Computed values

When a surface Zn atom (bonded to 3 O, and to O of the adsorbate; level with the adsorbate-free surface's top heavy atom) beside intact adsorbed MoO2Cl2 on bare wurtzite ZnO(10-10) surface (surface coverage 0.75 nm⁻²) is calculated with r2SCAN ΔSCF on r2SCAN+rVV10 geometries (remark: its lab check passed, but had no case like this; partly dissociated, with a bond stretched by over 18%; its calibration, in a metal, may not carry over; at best metastable, as a reacted form is lower), the binding energy E_b of the zinc 2p3/2 level with respect to the vacuum level of the surface without adsorbates (calibrated to one measured line) is 1026.31 eV.